DFT results

Within r²SCAN+rVV10, the band of the antisymmetric deformation of CH3 bonded to N (12 modes per cell) at the reacting site before the step O-Mo(NMe2)3* → O-MoH(NMe2)2* + MeN=CH2 (earlier: Mo(NMe2)4 binds at O-H and loses NMe2 as HNMe2) on α-cristobalite SiO2(101) with 4.9 single silanols per nm² (1.6 nm² cell) (remark: not checked against measurements) is found to have an IR band intensity per simulation cell (electric field along the surface normal) of 24 km/mol.